Simulation summary

At the r²SCAN+D3(BJ) level, monoclinic Al3Ga3As4Sb2 in Cm, #8 (remark: doubtful: it includes the strain energy of another functional's geometry) shows an Al3As2Sb–Ga3As2Sb mixing energy (Imm2 endmembers as reference) of 3.821 meV atom⁻¹.